Simulation summary

When an O atom (bonded to 2 Ga and 1 Zn; 2.57 Å from the defect) at an O vacancy with one H 2.2 Å away (charge -1; as H on metal; the missing O was bonded to 2 Ga and 2 Zn; the metals nearest to the vacant site are Ga at 1.4 Å, Ga at 1.6 Å, Zn at 2.1 Å, Zn at 2.6 Å and Zn at 2.7 Å) in a-Ga-Zn-O (cation ratio Ga:Zn = 1:1) is calculated with LAK on r2SCAN geometries (remark: such values missed their lab check; a learned potential made the glass; metals trap two of the electrons), the oxygen-17 quadrupolar coupling C_Q is 4.46 MHz. We ran r²SCAN on an O atom (bonded to 1 Ga and 3 Zn; 3.72 Å from the defect) at interstitial H (charge -1; as a hydroxyl; nearest metals Zn at 2.5 Å, Ga at 2.5 Å, Zn at 2.6 Å, Zn at 2.7 Å and Zn at 3.0 Å) in a-Ga-Zn-O (cation ratio Ga:Zn = 1:2) (remark: such values missed their lab check; a learned potential made the glass; metals trap two of the electrons, and in HSE06 such forms are almost never as stable as charge +1; includes a lasting rearrangement of the glass) and found that its oxygen-17 quadrupolar coupling C_Q is 2.03 MHz and its EFG tensor asymmetry is 0.60. We ran LAK on r2SCAN geometries on an O atom (bonded to 3 Ga; 2.77 Å from the defect) at an O vacancy (charge 0; the missing O was bonded to 3 Ga; nearest metals Ga at 1.5 Å, Ga at 1.5 Å, Ga at 2.4 Å, Ga at 2.9 Å and Ga at 3.3 Å) in a-Ga-Zn-O (cation ratio Ga:Zn = 5:1) (remark: such values missed their lab check; a learned potential made the glass) and found that its oxygen-17 quadrupolar coupling C_Q is 5.73 MHz. We ran r²SCAN on an O atom (bonded to 2 In and 1 Ga at 1.95 to 2.11 Å) in amorphous In-Ga oxide (In:Ga = 3:1) (defect-free, quenched sample 7) (remark: such values missed their lab check; a learned potential made the glass) and found that its oxygen-17 quadrupolar coupling C_Q is 4.57 MHz and its EFG tensor asymmetry is 0.08. We ran r²SCAN on an O atom (bonded to 3 Ga at 1.83 to 1.85 Å) in amorphous form of Ga2O3 (defect-free quenched configuration #8) (remark: such values missed their lab check; a learned potential made the glass) and found that its oxygen-17 quadrupolar coupling C_Q is 5.14 MHz and its EFG tensor asymmetry is 0.26. When an O atom (bonded to 3 Ga; 3.82 Å from the defect) (the lower in coupling of 2 such) at an O vacancy holding two H (charge 0; as two H on metals; the missing O was bonded to 2 Ga and 1 Zn; nearest metals Ga at 1.8 Å, Ga at 2.4 Å, Zn at 2.6 Å, Ga at 3.0 Å and Ga at 3.6 Å) in amorphous multicomponent oxide with In, Ga and Zn cations in a mole ratio of 1:4:1 is calculated with HSE06 on r2SCAN geometries (remark: such values missed their lab check; a learned potential made the glass; includes a lasting rearrangement of the glass), the oxygen-17 quadrupolar coupling C_Q is 5.68 MHz. We ran r²SCAN on an O atom (bonded to 2 In and 1 Ga; 3.51 Å from the defect) at an O vacancy holding two H (charge +2; as one H on metal and a hydroxyl; the missing O was bonded to 2 In and 1 Ga; nearest metals Ga at 1.9 Å, In at 2.3 Å, In at 2.4 Å, In at 3.4 Å and Ga at 3.5 Å) in a-In-Ga-O (cation ratio In:Ga = 1:2) (remark: such values missed their lab check; a learned potential made the glass; includes a lasting rearrangement of the glass) and found that its oxygen-17 quadrupolar coupling C_Q is 6.28 MHz and its EFG tensor asymmetry is 0.15. When an O atom (bonded to 1 Ga and 3 Zn; to 1 Ga and 2 Zn without the defect; 3.03 Å from the defect) at an O vacancy with one H 2.5 Å away (charge -1; as H on metal; the missing O was bonded to 1 Ga and 3 Zn; the metals nearest to the vacant site are Ga at 1.6 Å, Zn at 1.6 Å, Zn at 1.7 Å, Zn at 2.5 Å and Ga at 3.2 Å) in amorphous Ga-Zn oxide (Ga:Zn = 1:5) is calculated with LAK on r2SCAN geometries (remark: such values missed their lab check; a learned potential made the glass; metals trap two of the electrons, and in HSE06 such forms are almost never as stable as charge +1), the oxygen-17 quadrupolar coupling C_Q is 2.84 MHz. When an O atom (bonded to 1 Ga and 2 Zn; to 1 In, 1 Ga and 1 Zn without the defect; 1.70 Å from the defect) at an O vacancy (charge +2; the missing O was bonded to 1 Ga and 3 Zn; nearest metals Zn at 2.0 Å, Zn at 2.1 Å, Zn at 2.1 Å, Ga at 2.5 Å and Zn at 3.2 Å) in amorphous multicomponent oxide with In, Ga and Zn cations in a mole ratio of 1:3:6 is calculated with LAK on r2SCAN geometries (remark: such values missed their lab check; a learned potential made the glass), the oxygen-17 quadrupolar coupling C_Q is -5.06 MHz. When an O atom (bonded to 2 In and 1 Zn; 3.93 Å from the defect) at an O vacancy with one H 4.2 Å away (charge -1; as H on metal; the missing O was bonded to 1 In and 2 Ga; the metals nearest to the vacant site are Zn at 1.7 Å, In at 1.8 Å, In at 2.3 Å, In at 2.4 Å and Ga at 3.5 Å) in amorphous multicomponent oxide with In, Ga and Zn cations in a mole ratio of 4:1:1 is calculated with HSE06 on r2SCAN geometries (remark: such values missed their lab check; a learned potential made the glass; metals trap two of the electrons, and in HSE06 such forms are almost never as stable as charge +1), the oxygen-17 quadrupolar coupling C_Q is 5.30 MHz. When an O atom (bonded to 2 In and 2 Zn; 3.80 Å from the defect) at an O vacancy (charge 0; the missing O was bonded to 1 In, 1 Ga and 1 Zn; nearest metals In at 1.8 Å, Ga at 2.5 Å, Zn at 2.6 Å, Zn at 2.7 Å and In at 3.3 Å) in amorphous multicomponent oxide with In, Ga and Zn cations in a mole ratio of 3:2:1 is calculated with HSE06 on r2SCAN geometries (remark: such values missed their lab check; a learned potential made the glass; it may ionize in a larger cell), the oxygen-17 quadrupolar coupling C_Q is -3.25 MHz. We ran LAK on r2SCAN geometries on an O atom (bonded to 2 In and 1 Ga; 2.43 Å from the defect) at an O vacancy (charge +2; the missing O was bonded to 4 In; nearest metals In at 1.8 Å, In at 2.3 Å, In at 2.5 Å, In at 2.8 Å and Ga at 3.5 Å) in a-In-Ga-O (cation ratio In:Ga = 2:1) (remark: such values missed their lab check; a learned potential made the glass; includes a lasting rearrangement of the glass) and found that its oxygen-17 quadrupolar coupling C_Q is 4.08 MHz. When an O atom (bonded to 2 In and 1 Ga at 1.94 to 2.09 Å) in amorphous multicomponent oxide with In, Ga and Zn cations in a mole ratio of 3:1:1 (defect-free quenched configuration #8) is calculated with r²SCAN (remark: such values missed their lab check; a learned potential made the glass), the oxygen-17 quadrupolar coupling C_Q is 3.78 MHz and the EFG tensor asymmetry is 0.54. We ran r²SCAN on an O atom (bonded to 1 In, 1 Ga and 1 Zn; 3.34 Å from the defect) at an O vacancy (charge 0; the missing O was bonded to 1 In, 1 Ga and 2 Zn; nearest metals Zn at 1.8 Å, In at 1.9 Å, Zn at 1.9 Å, Ga at 2.5 Å and Zn at 3.4 Å) in amorphous multicomponent oxide with In, Ga and Zn cations in a mole ratio of 1:1:2 (remark: such values missed their lab check; a learned potential made the glass) and found that its oxygen-17 quadrupolar coupling C_Q is 5.57 MHz and its EFG tensor asymmetry is 0.32. When an O atom (bonded to 3 In and 1 Zn; 2.80 Å from the defect) at an O vacancy (charge 0; the missing O was bonded to 3 In; nearest metals In at 1.7 Å, In at 2.1 Å, In at 3.4 Å, In at 3.6 Å and In at 3.8 Å) in a-In-Zn-O (cation ratio In:Zn = 2:1) is calculated with r²SCAN (remark: such values missed their lab check; a learned potential made the glass; it may ionize in a larger cell; the sign means little, as η is near 1), the oxygen-17 quadrupolar coupling C_Q is -2.30 MHz and the EFG tensor asymmetry is 0.93. When an O atom (bonded to 2 In and 1 Ga at 1.88 to 2.25 Å) in amorphous In-Ga-Zn oxide (In:Ga:Zn = 10:1:1) (defect-free, quenched sample 6) is calculated with r²SCAN (remark: such values missed their lab check; a learned potential made the glass), the oxygen-17 quadrupolar coupling C_Q is 4.54 MHz and the EFG tensor asymmetry is 0.23. When an O atom (bonded to 1 In and 2 Ga; 2.81 Å from the defect) at an O vacancy holding two H (charge +2; as one H on metal and a hydroxyl; the missing O was bonded to 2 In and 2 Zn; nearest metals In at 2.1 Å, In at 2.1 Å, Zn at 2.2 Å, Zn at 2.5 Å and Ga at 3.4 Å) in a-InGaZnO4 obtained at a quenching rate of 3 K ps⁻¹ is calculated with HSE06 on r2SCAN geometries (remark: such values missed their lab check; a learned potential made the glass), the oxygen-17 quadrupolar coupling C_Q is 5.78 MHz. When an O atom (bonded to 3 In and 1 Zn; 3.37 Å from the defect) at an O vacancy (charge +2; the missing O was bonded to 2 In, 1 Ga and 1 Zn; nearest metals In at 1.9 Å, Ga at 2.0 Å, In at 2.6 Å, In at 2.9 Å and Zn at 3.2 Å) in amorphous multicomponent oxide with In, Ga and Zn cations in a mole ratio of 3:1:2 is calculated with r²SCAN (remark: such values missed their lab check; a learned potential made the glass; includes a lasting rearrangement of the glass), the oxygen-17 quadrupolar coupling C_Q is 2.24 MHz and the EFG tensor asymmetry is 0.78. When an O atom (bonded to 1 In, 1 Ga and 3 Zn at 1.90 to 2.50 Å) in amorphous multicomponent oxide with In, Ga and Zn cations in a mole ratio of 2:1:3 (defect-free quenched configuration #4) is calculated with r²SCAN (remark: such values missed their lab check; a learned potential made the glass), the oxygen-17 quadrupolar coupling C_Q is 3.43 MHz and the EFG tensor asymmetry is 0.47. When an O atom (bonded to 3 Zn; to 4 Zn without the defect; 2.31 Å from the defect) at an O vacancy holding one H (charge +1; as H on metal; the missing O was bonded to 4 Zn; nearest metals Zn at 1.9 Å, Zn at 2.0 Å, Zn at 2.2 Å, Zn at 2.3 Å and Zn at 2.7 Å) in a-In-Zn-O (cation ratio In:Zn = 1:5) is calculated with r²SCAN (remark: such values missed their lab check; a learned potential made the glass), the oxygen-17 quadrupolar coupling C_Q is 3.64 MHz and the EFG tensor asymmetry is 0.79. When an O atom (bonded to 2 In and 2 Zn; 2.99 Å from the defect) at interstitial H (charge -1; as H on metal; nearest metals Zn at 1.6 Å, Zn at 1.8 Å, Zn at 2.5 Å, In at 2.9 Å and Zn at 3.3 Å) in a-In-Zn-O (cation ratio In:Zn = 1:2) is calculated with r²SCAN (remark: such values missed their lab check; a learned potential made the glass; usually not the lowest form at this charge), the oxygen-17 quadrupolar coupling C_Q is 1.45 MHz and the EFG tensor asymmetry is 0.49. We ran LAK on r2SCAN geometries on an O atom (bonded to 3 In and 1 Zn; 3.90 Å from the defect) at interstitial H (charge -1; as H on metal; nearest metals In at 1.9 Å, In at 2.0 Å, Ga at 2.7 Å, In at 3.1 Å and Zn at 3.2 Å) in amorphous In-Ga-Zn oxide (In:Ga:Zn = 2:3:1) (remark: such values missed their lab check; a learned potential made the glass; usually not the lowest form at this charge; includes a lasting rearrangement of the glass) and found that its oxygen-17 quadrupolar coupling C_Q is -2.44 MHz. We ran HSE06 on r2SCAN geometries on an O atom (bonded to 1 In and 2 Ga at 1.81 to 2.10 Å) in amorphous In-Ga oxide (In:Ga = 1:5) (defect-free, quenched sample 6) (remark: such values missed their lab check; a learned potential made the glass) and found that its oxygen-17 quadrupolar coupling C_Q is 5.21 MHz. We ran r²SCAN on an O atom (bonded to 1 In and 3 Zn; 2.74 Å from the defect) at an O vacancy holding one H (charge -1; as H on metal; the missing O was bonded to 1 In and 3 Zn; nearest metals In at 1.7 Å, Zn at 1.9 Å, Zn at 2.0 Å, Zn at 2.2 Å and Zn at 3.1 Å) in amorphous In-Zn oxide (In:Zn = 1:3) (remark: such values missed their lab check; a learned potential made the glass; it may ionize in a larger cell; metals trap two of the electrons, and in HSE06 such forms are almost never as stable as charge +1) and found that its oxygen-17 quadrupolar coupling C_Q is -4.03 MHz and its EFG tensor asymmetry is 0.57.